## Pt$_2$ScY (P2$_1$/m, #11), Pt-site Co (10-fold site), 1 out of 16
PBEsol results
substitution energy: 2.12 eV

## ZnZr$_4$N$_3$ (P6$_3$/mmc, #194), Zn-site Mg, 1 out of 6
BEEF-vdW results
remark: doubtful: it includes the strain energy of another functional's geometry
substitution energy: 0.52 eV

## Nb$_7$BaO$_9$ (P4/mmm, #123), Nb-site Cd (site 1 of 3), 1 out of 14
optB86b-vdW results
remark: doubtful: it includes the strain energy of another functional's geometry
substitution energy: 2.71 eV

## 2H-elemental silver, substitutional Pd, 1 out of 36
AM05 results
remark: doubtful: it includes the strain energy of another functional's geometry
substitution energy: -0.11 eV